formula  symmetry  theory  remark  result
Ca8Zr3RuO16  C2/m  r²SCAN  -  density 4.34 g/cm³; energy above competing phases 10 meV/atom; cohesive energy 6.26 eV/atom
rhombohedral Gd7 O16 Sc8 V1  R3̄m  r²SCAN  the magnetic order is undecided  largest atomic moment 6.87 μB; magnetisation 0.09 T; size of the spin polarisation at Fermi level 42 %; lead of parallel spins over the best other order -12 meV per magnetic atom